Calculated properties

Formula	System	Method	Remark	I_IR per cell (E ⊥ surface) [km/mol]
α-cristobalite SiO2(101) with a single-silanol density of 4.9 nm⁻²	band of the Hf-O stretch of OH bonded to Hf (the highest in wavenumber of 3 such; one mode per cell) at the reacting site after the step O-HfCl(OH)2* + H2O → O-Hf(OH)3* + HCl (earlier: HfCl4 binds at O-H and loses Cl as HCl, then H2O replaces the grafted group's Cl with OH, releasing HCl (twice)), in-plane cell area of 1.6 nm²	rev-vdW-DF2	not checked against measurements; the product may have lower forms; less sure, as it couples to atoms that were held	88